Simulation summary

aqueous cleavage of the Si-Si bond of SiH3-SiH3 (a cluster model of silicon) by F⁻, 3 further explicit waters, etchant at 1 mol/L, associative path / ωB97M-V/SMD//B3LYP-D4 (remark: this method missed its lab check; the change with temperature is unreliable) / Gibbs free energy barrier at 80 °C (largest rise from the reactants or any preceding minimum): 95.7 kJ mol⁻¹ / log10 of the reaction rate per bond in 1/s from the Eyring equation at 80 °C with 1 M etchant: -1.3
breaking of the Ga–N bond in the GaN model compound Ga(OH)2(H2O)-NHGa(OH)2(H2O) by ethanoic acid under aqueous conditions, 3 further explicit waters, etchant at 1 mol/L, a path on which the metal first binds the new group / ωB97M-V/SMD//B3LYP-D4 (remark: this method missed its lab check; the change with temperature is unreliable; the metal has fewer neighbors than in many solids, so may react far more easily than its film; the metal may hold too few waters; ωB97M-V's barriers on metals are below measured ones; forms with a further bridge, which can be much lower, were left out) / Gibbs free energy barrier at 80 °C (largest rise from the reactants or any preceding minimum): 48.7 kJ mol⁻¹ / log10 of the reaction rate per bond in 1/s from the Eyring equation at 80 °C with 1 M etchant: 5.7